Compound; Symmetry; System; Functional; Result
monoclinic gallium oxide; -; N(O)–S(O) center, defect charge +3, O site with CN = 3, C1 point symmetry; PBEsol at r2SCAN's lattice; bond length N-S (at the defect, 80-site cell, one k-point) 1.632 Å
tungstenite (tungsten disulfide); P63/mmc, No. 194; N(S)–Vac(W) center, 2H, expt. lattice constants, q = 0, Cs defect symmetry; GGA-PBEsol; bond length N-S (at the defect) 1.797 Å